Simulation summary

compound  functional  volume increase due to the dopant [Å^3]  E_res after dopant removal [eV]  absolute residual ΔV after dopant removal [Å^3]
substitutional B on Si site 2 of plane 4, with 4 Si nearest neighbors, in sample 5 of an amorphous Ti0.50Si0.50 contact to Si  r2SCAN  -11.0  0.00083  0.12